| formula | space group | functional | E_f [eV atom⁻¹] |
|---|---|---|---|
| AuBS₂ | #15 | r²SCAN+rVV10 | -0.3 |
| Ba6RhN2I3 | C2/m | r²SCAN+rVV10 | -1.2 |
| SrGa₂TiO₆ | #15 | DFT (r2SCAN) | -2.7 |
| LiEu₄Ti₃O₁₂ | #2 | DFT (r2SCAN) | -3.3 |
| Lu₂NBr₃ | #12 | r²SCAN+rVV10 | -2.0 |
| CaMgNi | #189 | DFT (r2SCAN) | -0.1 |
| TaNi5Rh2 | Pbam | DFT (r2SCAN) | -0.2 |
| La₂Ag₃In₅ | #36 | DFT (r2SCAN) | -0.4 |
| PdAg2Au | F-43m | DFT (r2SCAN) | -0.1 |
| Li2Fe3PtO8 | R-3m | r²SCAN+U | -1.6 |
| Zn2In2Ga15 | R-3m | DFT (r2SCAN) | 0.1 |
| MgPd₄Zn₃ | #123 | DFT (r2SCAN) | -0.6 |